- WMoO6 (space group Amm2), sheet, 3 layers: DFT-LDA (remark: doubtful) work function 8.96 eV
- Sn₂SiGe₃ (space group Imm2), (100) slab, H-capped slab of thickness 8.3 Å: DFT (PBE) (remark: doubtful: it includes the strain energy of another functional's geometry) excess energy per unit surface area vs. the bulk and free H₂ molecules 0.319 J/m^2
- rutile iridium oxide: r2SCAN meta-GGA near-Fermi-level density of states (DOS, window half-width ≈ 0.4 eV) 0.473 states/eV per atom
- La₂BrCl₅ (space group Pm): DFT (PBEsol) one-third of the trace of the high-frequency dielectric tensor 4.051, long-wavelength index of refraction (isotropic average) 2.013
- InAlGa₂ intermetallic (space group Pmmm): DFT (PBE) average distance d_avg from Ga to the 11 nearest atoms 3.024 Å
- Ga₂PAs (space group F-43m), neutral P-on-Ga antisite defect (P_Ga) (next to 2 As and 2 P), 32-atom cell, μ_i = μ_i(pure element): DFT (PBE) (remark: doubtful: it includes the strain energy of another functional's geometry) defect formation energy 2.49 eV
- Au₄Ag intermetallic (space group C2/m): PBE+D3 calculated energy gap 0.00 eV
- Mg₃H₄O₅ (space group P-3m1), Sb-on-Mg substitution (Sb_Mg) (site 1 of 2), on 1 of 12 sublattice sites: HSE06@PBE calculated largest eigenvalue gap in the neighborhood of the Fermi level 1.316 eV, calculated E_gap (HOMO-LUMO) 1.144 eV, cell spin magnetic moment 1 μ_B, maximum local spin moment 0.271 μ_B
- sodium lithium hydride NaLiH₂ (space group P4/mmm): PBEsol+D3(BJ) polycrystalline shear modulus in the Voigt-Reuss-Hill approximation 31.41 GPa, Young's modulus E in the Hill approximation 71.21 GPa, E_mix (ref. LiH and NaH, both Fm-3m) 71.75 meV/atom
- ZrGeTe (space group P4/nmm): r2SCAN meta-GGA (remark: doubtful: the gap is so narrow that the bands may be crossed or inverted) calculated direct gap E_g,dir 0.187 eV
- MnP-type nickel monosilicide (space group Pnma), (100) slab, 10.2 Å slab: DFT (PBEsol) work function 4.90 eV; vs measured: NiSi (Pnma): work function = 4.7 eV
- tantalum niobium oxide TaNbO₅ (space group P2₁/m), (010) slab, 3.9 Å slab: DFT (PBE) electron affinity (EA) 3.98 eV